Simulation summary

When Ti2AsTe2 (R-3m) is calculated with derived from Eliashberg theory (on r2SCAN's linear response, with PBEsol's spin-orbit correction), the thermodynamic critical field Hc at 0 K is 0 mT.
We ran r2SCAN on cristobalite-like BPO4 (gap: HSE06, wavelength: 589, thickness: 500) and found that its calculated Kane energy parameter of the lowest vertical band-to-band transition is 0.18 eV.